Calculated properties

AgNi6S8 in R-3, No. 148 was studied in GGA-PBEsol, where its electronic DOS in a window of about ±0.4 eV centered on the Fermi energy equals 0.574 states/eV per atom.
Within HSE12s, a neutral V_Pt center (site 1 of 3) in Ga3Pt4Sr2Sb in P-4m2, No. 115 (30-atom cell) is found to have an electronic DOS in a window of about ±0.4 eV centered on the Fermi energy of 0.316 states/eV per atom.
A neutral N_i center in Ag3Yb5 in Fmmm, No. 69 (32-atom cell) was studied in r²SCAN, where its electronic DOS in a window of about ±0.4 eV centered on the Fermi energy equals 0.507 states/eV per atom.
A neutral V_Ag center in Cu2Ag in Fd-3m, No. 227 (24-atom cell) was studied in LDA, where its electronic DOS in a window of about ±0.4 eV centered on the Fermi energy equals 0.313 states/eV per atom.
Within GGA-PBEsol, a Ge_Si center in CoTaSi in Pnma, No. 62 (1 in 8) is found to have an electronic DOS in a window of about ±0.4 eV centered on the Fermi energy of 0.469 states/eV per atom.
Within WC, SnGe2 in C2/m, No. 12 is found to have an electronic DOS in a window of about ±0.4 eV centered on the Fermi energy of 0.088 states/eV per atom.
Within LDA, Ti6ZrSi4 in R-3m, No. 166 is found to have an electronic DOS in a window of about ±0.4 eV centered on the Fermi energy of 1.002 states/eV per atom.
Rh7ScCa2P3 in I-4m2, No. 119 was studied in GGA-PBEsol, where its electronic DOS in a window of about ±0.4 eV centered on the Fermi energy equals 0.615 states/eV per atom.
Within r²SCAN, a Zn_Al center (next to 1 Ag, 6 Al and 5 Cu) in Al5Cu2Ag3 in Cm, No. 8 (1 in 15) is found to have an electronic DOS in a window of about ±0.4 eV centered on the Fermi energy of 0.226 states/eV per atom.
Nb3V8Mo in P3m1 was studied in HSE12s, where its electronic DOS in a window of about ±0.4 eV centered on the Fermi energy equals 0.601 states/eV per atom.
Within LDA, a neutral Sc_Ni center in Ni2ScP2 in I4/mmm, No. 139 (25-atom cell) is found to have an electronic DOS in a window of about ±0.4 eV centered on the Fermi energy of 0.418 states/eV per atom.
W4TiSi10 in I4/mmm, No. 139 was studied in rVV10+SOC, where its electronic DOS in a window of about ±0.4 eV centered on the Fermi energy equals 0.218 states/eV per atom.
Within SG4, a neutral N_i center in InMg8 in I4/mmm, No. 139 (27-atom cell) is found to have an electronic DOS in a window of about ±0.4 eV centered on the Fermi energy of 0.411 states/eV per atom.
Within GGA-PBEsol, a Eu_Sr center in In3Mg5Sr2 in C222, No. 21 (1 in 6) is found to have an electronic DOS in a window of about ±0.4 eV centered on the Fermi energy of 0.655 states/eV per atom, a spin polarization ratio near the Fermi energy of 29.60 %, a net μ_spin per cell of 7.031 μ_B and a maximum site-projected spin moment of 6.903 μ_B.
A neutral O interstitial in Ca8Y in I4/mmm (27-atom cell) was studied in r²SCAN, where its electronic DOS in a window of about ±0.4 eV centered on the Fermi energy equals 1.107 states/eV per atom.
Within LDA, a neutral V_Mg center in Ag2Au5Mg in C2/m, No. 12 (32-atom cell) is found to have an electronic DOS in a window of about ±0.4 eV centered on the Fermi energy of 0.290 states/eV per atom.
A neutral V_Zr center in AlTa2ZrC2 in P63/mmc, No. 194 (48-atom cell) was studied in GGA-PBEsol (remark: doubtful: the average over energy may be far from the value at the Fermi level itself, and can even change the other way), where its electronic DOS in a window of about ±0.4 eV centered on the Fermi energy equals 0.282 states/eV per atom.
A Mn_Ti center in NiCo3Ti2 in R-3m, No. 166 (1 in 8) was studied in SOGGA, where its electronic DOS in a window of about ±0.4 eV centered on the Fermi energy equals 1.330 states/eV per atom, its spin polarization ratio near the Fermi energy equals -27.32 %, its net μ_spin per cell equals 13.33 μ_B and its maximum site-projected spin moment equals 3.356 μ_B.
Within r²SCAN, Ca substituting for Co in hcp Co in P63/mmc (1 in 36) is found to have an electronic DOS in a window of about ±0.4 eV centered on the Fermi energy of 0.857 states/eV per atom, a spin polarization ratio near the Fermi energy of -67.53 %, a net μ_spin per cell of 60.8 μ_B and a maximum site-projected spin moment of 1.914 μ_B.
Within HSE, La substituting for Sr in SrAg3Al2 in P6/mmm (25% La) is found to have an electronic DOS in a window of about ±0.4 eV centered on the Fermi energy of 0.429 states/eV per atom.
Within LDA, a N_C center (site 3 of 4) in disilicon carbide in Cm, No. 8 (12.5% N) is found to have an electronic DOS in a window of about ±0.4 eV centered on the Fermi energy of 0.137 states/eV per atom.
Within GGA-PBEsol, RuTaK2O6 in Fm-3m, No. 225 (remark: not the ground state) is found to have an electronic DOS in a window of about ±0.4 eV centered on the Fermi energy of 0.411 states/eV per atom, a spin polarization ratio near the Fermi energy of 14.52 % and a maximum site-projected spin moment of 0.819 μ_B.
Within BEEF-vdW, a Pb_Sb center in Y8Sb3PTe4 in R-3m, No. 166 (1 in 6) is found to have an electronic DOS in a window of about ±0.4 eV centered on the Fermi energy of 0.399 states/eV per atom.
A neutral Fe vacancy (site 2 of 3) in Ta2NbFe9 in R-3m (36-atom cell) was studied in r²SCAN, where its electronic DOS in a window of about ±0.4 eV centered on the Fermi energy equals 0.815 states/eV per atom, its spin polarization ratio near the Fermi energy equals -0.25 %, its net μ_spin per cell equals 51.31 μ_B and its maximum site-projected spin moment equals 2.634 μ_B.
Within r²SCAN, a neutral V_N center in AuMnLa2N in P4/mmm, No. 123 (30-atom cell) is found to have an electronic DOS in a window of about ±0.4 eV centered on the Fermi energy of 0.679 states/eV per atom, a spin polarization ratio near the Fermi energy of -10.69 %, a net μ_spin per cell of 22.92 μ_B and a maximum site-projected spin moment of 3.788 μ_B.
Within rVV10, a Zr_U center in Heusler InNi2U (1 in 8) is found to have an electronic DOS in a window of about ±0.4 eV centered on the Fermi energy of 1.481 states/eV per atom.
Au2Pt in I4/mmm, No. 139 was studied in AM05, where its electronic DOS in a window of about ±0.4 eV centered on the Fermi energy equals 0.505 states/eV per atom.
Within HSE, Cd substituting for Ga in Mg2Zn3Ga4 in Fmmm (1 in 16) is found to have an electronic DOS in a window of about ±0.4 eV centered on the Fermi energy of 0.297 states/eV per atom.
Within HSE, AlMoNb2C2 in P3m1, No. 156 is found to have an electronic DOS in a window of about ±0.4 eV centered on the Fermi energy of 0.372 states/eV per atom.
A Ga_Sn center in SnAg3Se3 in R-3, No. 148 (1 in 4) was studied in HSE (remark: doubtful: the cells may differ in a second way, such as a distortion that only some of them made, so their differences needn't come from the stated change), where its electronic DOS in a window of about ±0.4 eV centered on the Fermi energy equals 0.158 states/eV per atom.
Co2Ta in Fd-3m, No. 227 was studied in LDA, where its electronic DOS in a window of about ±0.4 eV centered on the Fermi energy equals 1.430 states/eV per atom and its maximum site-projected spin moment equals 0.005 μ_B.
Within optB88-vdW, a W_Ti center in Ga4Nb2Ti in I4/mmm, No. 139 (1 in 4) is found to have an electronic DOS in a window of about ±0.4 eV centered on the Fermi energy of 0.484 states/eV per atom.